First-principles data

According to r2SCAN+rVV10, quasi-harmonic to first order, CsDyZnTe3 (#63) has an isochoric temperature derivative of pressure at 300 K from r2SCAN of 1.28 MPa/K, a thermodynamic Gruneisen parameter γ_th at T = 300 K from the r2SCAN meta-GGA of 1.12 and a mean linear thermal expansion coefficient at 300 K from r2SCAN of 19.8 ×10⁻⁶ K⁻¹.